formula & symmetry & method & bulk elastic modulus [GPa] \\
\hline
MoRuGe & F$\bar{4}$3m, no. 216 & r2SCAN+rVV10 & 219 \\
Lu$_3$Mg$_2$GaTi$_2$O$_{12}$ & I4$_1$/acd, no. 142 & r2SCAN & 160 \\
Zn$_2$GeS$_4$ & I$\bar{4}$, no. 82 & r2SCAN & 51 \\
VWReS$_6$ & P6$_3$/m, no. 176 & r2SCAN+rVV10 & 55 \\